Computed values

At the HISS level, Cd3SSe2 (space group No. 36) (fixed Hg3SSe2 cell) shows a computed E_g (direct) of 2.162 eV.
According to HSE, BeZnSTe (space group R3m) has a computed E_g (direct) of 1.777 eV.
At the MS-PBEl level, CaFe2S4 (space group I4/m) shows a computed E_g (direct) of 1.419 eV.
According to GW (G₀W₀@r²SCAN), zinc silicon nitride (ZnSiN2) (space group No. 160) has a computed E_g (direct) of 2.246 eV.